[DFT (LDA)] cubic Laves phase Co₂Yb (remark: 4f moments left out): mean density of states in a window of roughly ±0.4 eV centred on EF = 1.408 states/eV per atom, spin polarization ratio near the Fermi energy = -48.00 %, largest local magnetic moment (spin contribution) = 0.912 μB
[HSE03] Pd2SnTe3Se3 (Cm): mean density of states in a window of roughly ±0.4 eV centred on EF = 0.394 states/eV per atom
[DFT-HSE06] ordered Hf₀.₅Ti₄.₅Ge₃ (P312, No. 149), C at the Ge position, site fraction 1/12: mean density of states in a window of roughly ±0.4 eV centred on EF = 0.460 states/eV per atom
[DFT-PBEsol] RuNi6Zn (P4/mmm), neutral H interstitial, 32-atom cell: mean density of states in a window of roughly ±0.4 eV centred on EF = 1.326 states/eV per atom
[r2SCAN+SOC] In₂Y₆C (Fm3̄m, No. 225): mean density of states in a window of roughly ±0.4 eV centred on EF = 0.674 states/eV per atom
[DFT (LDA)] Sc₂AsTe (R3̄m, No. 166), Br at the Te position, site fraction 1/7: mean density of states in a window of roughly ±0.4 eV centred on EF = 0.499 states/eV per atom
[DFT-r2SCAN] YNb2Pd9 (P4/mmm): mean density of states in a window of roughly ±0.4 eV centred on EF = 0.871 states/eV per atom
[DFT-HSE06] MoTaSe₃Te (Pmm2, No. 25), neutral vacancy on the Mo sublattice (next to 4 Se and 2 Te), cell size N_atoms = 24 (remark: doubtful: the cells may differ in a second way, such as a distortion that only some of them made, so their differences needn't come from the stated change): mean density of states in a window of roughly ±0.4 eV centred on EF = 0.302 states/eV per atom
[r2SCAN+SOC] Ga₄Pd₆Y (P6̄m2, No. 187), neutral antisite Y on the Pd sublattice (4-fold site), cell size N_atoms = 33: mean density of states in a window of roughly ±0.4 eV centred on EF = 0.380 states/eV per atom
[optB88-vdW] ordered ScP₀.₅As₀.₅ (P4/mmm, No. 123), Se at the As position, site fraction 1/8: mean density of states in a window of roughly ±0.4 eV centred on EF = 0.159 states/eV per atom
[HSE12s] Mo₁₃Ta₃ (Amm2, No. 38): mean density of states in a window of roughly ±0.4 eV centred on EF = 0.406 states/eV per atom
[TM] indium monobismuthide (P4/nmm, No. 129), P at the Bi position, site fraction 1/16: mean density of states in a window of roughly ±0.4 eV centred on EF = 0.340 states/eV per atom